We ran DFT-LDA on Ta2VSnSe8 in P3m1 and found that its total magnetic moment per atom is 0.09 μB/atom.
When CrCoPt2 in P4/mmm (+1.5% biaxial strain in the (001) plane) is calculated with HSE06 hybrid DFT (remark: doubtful: the cells may be in different spin or electronic states, so their differences needn't come from the stated change), the electronic DOS in a window of about ±0.2 eV centered on the Fermi energy is 0.611 states/eV per atom, the spin polarization near the Fermi level is 5.40 %, the maximum atom-resolved spin moment is 3.494 μ_B, the strain-induced change in total energy is 67.06 meV/atom and the average in-plane stress (tensile positive) is 3.397 GPa.